Simulation summary

Formula	Symmetry	Case	Functional	Result
cubic YPdCu4	F-43m	-	r2SCAN	energy of formation -0.35 eV/atom
orthorhombic BiCu2SbSe4	Pmn21	-	r2SCAN	density 5.76 g/cm³; energy above competing phases 83 meV/atom; cohesive energy 3.05 eV/atom
hexagonal Zr5Sb4	P63/mcm	compare: mixture	RPBE	band gap in RPBE 0.00 eV
Rb2CuTaSe4	Fddd	-	HSE06	calculated least direct gap 2.71 eV
LuHf2Ru3Si3	Ima2	-	r2SCAN+rVV10	highest plasma frequency of any direction 4.29 eV; difference between the highest and the lowest plasma frequency 3.05 eV
monoclinic Lu2AgCuTe4	Cm	-	HSE06	calculated least direct gap 1.52 eV
Zn2SeBr2	I-4m2	-	HSE06+D3	volume 25.8 Å³/atom
trigonal Hf2NCl2	P-3m1	-	r2SCAN+rVV10	share of sunlight that a flat surface absorbs 48 %; plasmonic quality −ε1/ε2 at 633 nm 0.17; reflectance at 633 nm 55 %; contrast of the reflectance between polarisations at 633 nm 37 points
Sc2MoO6	P-31m	-	G0W0 with the Bethe-Salpeter equation (from r2SCAN)	calculated optical gap by G0W0 and the Bethe-Salpeter equation 2.81 eV; energy of the lowest direct exciton by G0W0 and the Bethe-Salpeter equation 2.81 eV; calculated binding energy of the exciton that the optical gap counts 0.20 eV
orthorhombic CuPSe	Cmc21	-	HSE06	calculated band gap 1.16 eV
AlB2-type ScB2	P6/mmm	-	PBEsol	logarithmic mean energy of the phonons that couple 54.5 meV; product of λ and the phonons' mean square energy 1128 meV²
monoclinic LaThN2Br	P2/m	-	r2SCAN+rVV10	lattice thermal conductivity in r2SCAN with dispersion forces at 300 K in the worst direction 2.64 W/(m K); share of the lattice thermal conductivity that is tunnelling between modes at 300 K by the Boltzmann equation in r2SCAN 1 %; mean width of the phonons, as a share of their frequency, in r2SCAN with dispersion forces at 300 K 1.0 %; ratio of the lattice thermal conductivity in r2SCAN with dispersion forces at 300 K in the best direction to that in the worst 4.0; free path beyond which half of the heat is carried at 300 K by the Boltzmann equation in r2SCAN 43.8 nm; mean lattice thermal conductivity with one isotope of each element at 300 K by the Boltzmann equation in r2SCAN 6.97 W/(m K)